Simulation summary

compound	space group	theory	modulus of rigidity (G) [GPa]	tensile modulus [GPa]
Ca₄MnO₅	C2/m	r2SCAN+U	76	190
ZrOsSi	Pnma	r2SCAN meta-GGA	110	281
rock-salt BaPo	-	r2SCAN meta-GGA	16	41
CdI2-type TiTe₂	-	r2SCAN+D4	19	46
Sc₄C₂As	Cmcm	r2SCAN meta-GGA	82	200
AgGe2Te3	C2/m	r2SCAN+rVV10	14	37
ZnIn₂SnP₄	I4̄	r2SCAN meta-GGA	39	98
beta-Rh₂As	-	DFT (PBEsol)	50	140